Simulation summary

| Formula | Symmetry | Method | Result |
|---|---|---|---|
| InGaF$_4$ | C2/c | r2SCAN+rVV10 | distance to the convex hull 62 meV per atom; cohesive energy 4.07 eV/atom; density 3.91 g cm⁻³ |
| Sc$_3$NbRu$_4$ | I4/mmm | r2SCAN | λ$_{dip}$ (reflectance) 430 nm; reflectance at the local minimum of the reflection spectrum 49 % |
| Li$_4$P$_4$O$_8$N$_4$H$_4$·4H$_2$O | P-1 | r2SCAN | hole effective mass at 5° from the a axis 21 m_e |
| AgAl3 | P-1 | r2SCAN | ε$_1$ at 633 nm -25; imaginary part of the relative permittivity at 633 nm 24 |
| La$_8$PtSn$_2$ | C2/m | r2SCAN | imaginary dielectric function ε$_2$ (interband only) at 0.5 eV 75; imaginary dielectric function ε$_2$ (interband only) at 0.75 eV 53; imaginary dielectric function ε$_2$ (interband only) at 1 eV 41; imaginary dielectric function ε$_2$ (interband only) at 1.25 eV 33; imaginary dielectric function ε$_2$ (interband only) at 1.5 eV 27; imaginary dielectric function ε$_2$ (interband only) at 2 eV 19 |
| BaPt$_2$CuGa$_4$ | R-3m | r2SCAN | CIE L* 79; a* (CIELAB colour) -1; CIELAB b* 17; C*$_{ab}$ 17 |
| AgAu$_2$Al$_2$ | P-1 | r2SCAN | ω$_p$ 5.48 eV; RMS Fermi velocity 9.45 ×10⁵ m/s; ρ·λ 16.7 ×10⁻¹⁶ Ω m²; ω$_p$,min 4.85 eV; maximum Drude plasma frequency 6.34 eV; resistivity scaling figure of merit ρλ for the best axis 12.8 ×10⁻¹⁶ Ω m² |
| Rb$_3$Cu$_2$InF$_9$ | C2/m | r2SCAN | magnetization M 0.07 μB per atom |